DFT results

1. Cd2Zn3S3Te2 (space group R3m): Stillinger-Weber (force field) lowest optical phonon at the zone centre (negative if imaginary) 41.19 cm⁻¹
2. ScAlO3 (scandium orthoaluminate) (space group R3c): DFT-PBE lowest optical phonon at the zone centre (negative if imaginary) 227.3 cm⁻¹
3. Hf2Zr2N3 (space group R3m): DFT-PBE lowest optical phonon at the zone centre (negative if imaginary) 36.21 cm⁻¹
4. InGaSe2 (space group R3m): PET-OMAD-S+D3(BJ) (machine-learned potential) lowest optical phonon at the zone centre (negative if imaginary) 40.61 cm⁻¹
5. HgZnS2 (space group P3m1): PET-MAD-S 1.6 (machine-learned potential) lowest optical phonon at the zone centre (negative if imaginary) 37.54 cm⁻¹
6. BeZn3S3Se (space group R3m): DFT-PBEsol lowest optical phonon at the zone centre (negative if imaginary) 49.98 cm⁻¹
7. ScInN2 (space group C2/m): DFT-PBEsol lowest optical phonon at the zone centre (negative if imaginary) 112.6 cm⁻¹, mean electronic relative permittivity 9.221
8. Cu4Al3 (space group R-3m): MACE-MPA-0 (machine-learned potential) lowest optical phonon at the zone centre (negative if imaginary) 52.92 cm⁻¹
9. AuCoAs2 (space group P-3m1): DFT-PBE lowest optical phonon at the zone centre (negative if imaginary) 46.75 cm⁻¹
10. Bi3SbS2Te4 (space group Cm): PET-OMat-S (machine-learned potential) (remark: doubtful: it relaxed to a cell whose proportions differ from the given one's by over 8%) lowest optical phonon at the zone centre (negative if imaginary) 29.78 cm⁻¹
11. ZrSnSe4 (space group P2/m): PBE+D3(BJ) lowest optical phonon at the zone centre (negative if imaginary) 33.67 cm⁻¹
12. Zn2NCl (space group P3m1): PBE+D3(BJ) lowest optical phonon at the zone centre (negative if imaginary) 69.73 cm⁻¹
13. Ta2RuCo (space group P4/mmm): DFT-PBEsol (remark: not the ground state) lowest optical phonon at the zone centre (negative if imaginary) -37.37 cm⁻¹
14. PbCdSe2 (space group Pmn21): DFT-PBEsol lowest optical phonon at the zone centre (negative if imaginary) 31.98 cm⁻¹
15. Ni2GeSi (space group Pmn21): SevenNet-0 (machine-learned potential) lowest optical phonon at the zone centre (negative if imaginary) 91.62 cm⁻¹
16. AgCu2Sn (space group Ama2): PET-OMat-S (machine-learned potential) lowest optical phonon at the zone centre (negative if imaginary) 48.42 cm⁻¹
17. AuCuSb (space group Pmm2): PET-OMat-S (machine-learned potential) lowest optical phonon at the zone centre (negative if imaginary) 17.28 cm⁻¹
18. PdGa2Al2Ge (space group R3m): PET-OMat-S (machine-learned potential) lowest optical phonon at the zone centre (negative if imaginary) 48.25 cm⁻¹
19. HfPt2Se6 (space group C2/m): MACE-MPA-0+D3(BJ) (machine-learned potential) lowest optical phonon at the zone centre (negative if imaginary) 28.14 cm⁻¹
20. FeCo2Pt (space group C2/m): DFT (LDA) lowest optical phonon at the zone centre (negative if imaginary) 115.9 cm⁻¹
21. PtPdSi2 (space group Pmn21): DFT (LDA) lowest optical phonon at the zone centre (negative if imaginary) 63.59 cm⁻¹
22. Ag2CuAl2 (space group Immm): PET-MAD-S 1.6 (machine-learned potential) lowest optical phonon at the zone centre (negative if imaginary) 68.28 cm⁻¹
23. Pb5SeTe4 (space group R-3m): MACE-MPA-0 (machine-learned potential) lowest optical phonon at the zone centre (negative if imaginary) 24.49 cm⁻¹
24. Pt2GeSi (space group P21/m): SevenNet-0 (machine-learned potential) lowest optical phonon at the zone centre (negative if imaginary) -28.28 cm⁻¹